1. Au6ZrMg (C2/m, No. 12), titanium incorporated on the zirconium sublattice (Ti(Zr)), 1/4 substitution: r²SCAN mean density of states in a window of roughly ±0.4 eV centred on E_F 0.372 states/eV per atom
2. Al2Nb7HfC6 (P3m1, No. 156), mercury incorporated on the aluminum sublattice (Hg(Al)) (next to 6 Al and 6 Nb), 12.5% Hg substitution: HSE mean density of states in a window of roughly ±0.4 eV centred on E_F 0.171 states/eV per atom
3. Ga2PdPt3Y2 (P3m1, No. 156), neutral platinum vacancy (V(Pt)) (next to 3 Ga, 4 Pt and 4 Y), 32-site supercell: r2SCAN+rVV10 mean density of states in a window of roughly ±0.4 eV centred on E_F 0.486 states/eV per atom
4. Ag9Ge2O8I (C2/m), Cl substituting for O (site 3 of 3), 1 in 16: DFT-LDA mean density of states in a window of roughly ±0.4 eV centred on E_F 0.079 states/eV per atom
5. Al3Ru2 (I4/mmm, No. 139), arsenic incorporated on the ruthenium sublattice (As(Ru)), 10% As substitution: GGA-PBEsol mean density of states in a window of roughly ±0.4 eV centred on E_F 0.322 states/eV per atom
6. Sn3TaS6Se2 (Pm, No. 6): HISS mean density of states in a window of roughly ±0.4 eV centred on E_F 0.118 states/eV per atom
7. Pd2Ge (P31m, No. 157), manganese incorporated on the germanium sublattice (Mn(Ge)) (site 1 of 2), 1/9 substitution: r²SCAN mean density of states in a window of roughly ±0.4 eV centred on E_F 0.295 states/eV per atom, degree of spin polarisation around E_F 6.68 %, net spin magnetic moment per cell 4.86 μ_B, maximum local spin moment 4.231 μ_B
8. Bi3Y4 (I-43d, No. 220), neutral yttrium self-interstitial (Y(i)), 28-site supercell: HSE mean density of states in a window of roughly ±0.4 eV centred on E_F 0.780 states/eV per atom